{"compound": "GaAl3SbAs3", "space_group": "Pmm2", "method": "LDA", "remark": "doubtful", "hole effective mass m_h* harmonically averaged over directions [mₑ]": 0.324}
{"compound": "Zn2Ga2O5", "space_group": "R3m", "method": "GGA-PBEsol", "hole effective mass m_h* harmonically averaged over directions [mₑ]": 1.171, "VRH shear modulus G [GPa]": 51.05, "Young's modulus E in the Hill approximation [GPa]": 139.6, "elastic tensor component C11 [GPa]": 247.3, "elastic tensor component C12 [GPa]": 169.2}